First-principles data

Crystal, Space group, System, Theory, Result
Gd3CuSnS7, "P6_3, no. 173", -, r2SCAN meta-GGA, mean electron effective mass 1.10 electron masses
Sc4C2TeSe, P-6m2, -, r2SCAN meta-GGA, states at the Fermi level per eV per atom of its element (Sc 3d) 0.28; states at the Fermi level per eV per atom of its element (C 2p) 0.028; states at the Fermi level per eV per atom of its element (Te 5s) 0.002; states at the Fermi level per eV per atom of its element (Te 5p) 0.26; states at the Fermi level per eV per atom of its element (Se 4p) 0.023
Ag4As, I4/m, -, r2SCAN meta-GGA, plasma frequency 4.87 eV; rms Fermi velocity 6.82 ×10⁵ m/s; resistivity times mean free path 15.9 ×10⁻¹⁶ Ω m²; lowest plasma frequency 4.17 eV; highest plasma frequency 5.18 eV; resistivity times mean free path along best axis 14.7 ×10⁻¹⁶ Ω m²
Sc4Bi2AsP, P2/m, -, HSE06 hybrid DFT, theoretical band gap with spin-orbit coupling 0.00 eV
HfNb2Sb, "Cmcm, no. 63", recoil-free γ-ray resonance absorption by antimony-121, r2SCAN meta-GGA, isomer shift against InSb (Sb) 2.52 mm/s; quadrupole coupling (Sb) 0.95 mm/s; field gradient Vzz (Sb) -2.16 ×10²¹ V/m²; field gradient's asymmetry (Sb) 0.89
ScZrPdZn, "P4mm, no. 99", -, r2SCAN meta-GGA, mean Bader charge (Sc) 1.52 e; mean Bader charge (Zr) 1.32 e; mean Bader charge (Pd) -1.65 e; mean Bader charge (Zn) -1.19 e
Nb3WCr8, P3m1, -, r2SCAN meta-GGA, mean Bader charge (Nb) 0.84 e; mean Bader charge (W) -0.37 e; mean Bader charge (Cr) -0.27 e
Ni3Cu2Ge2, "R-3m, no. 166", -, r2SCAN meta-GGA, quadrupole coupling size (Ge) 49.7 MHz; highest NQR line (Ge) 8.28 MHz
BaMnIrO6, "P312, no. 149", -, r2SCAN meta-GGA, mean spins with what they induce (Mn) 2.71 μB; mean spins with what they induce (Ir) 2.68 μB
BaAs2F8, "C2/m, no. 12", -, HSE06 hybrid DFT, theoretical least direct gap 6.10 eV; theoretical band gap with spin-orbit coupling 6.09 eV
CeFe2Si2, "I4/mmm, no. 139", -, r2SCAN meta-GGA, volume 16 Å³ per atom
Y6RhPd2, "Immm, no. 71", -, r2SCAN meta-GGA, colour CIELAB (L*) 79; colour CIELAB (a*) -2; colour CIELAB (b*) 6; colour CIELAB (C*) 6
MgV4O4(PO4)4, "P-1, no. 2", -, r²SCAN+U shifted to the HSE06 gap, refractive index at long wavelengths 2.28; electronic permittivity 5.21; refractive index at 589 nm 1.91; birefringence at long wavelengths 0.502; birefringence at 589 nm 1.300; onset of direct absorption at 1 per μm 1.68 eV
Ni5Ir, "C2/m, no. 12", -, r2SCAN meta-GGA, net magnetic moment 0.8 μB per atom
Na2FeSnF6, "P1, no. 1", -, r²SCAN+U, electron mass (at 10° from the normal to the ab plane) 0.76 m_e; electron mass (at 17° from a) 0.92 m_e; electron mass (at 15° from b) 0.94 m_e
Rb2Ag2USe4, "C2/m, no. 12", -, HSE06 hybrid DFT, theoretical least direct gap 2.09 eV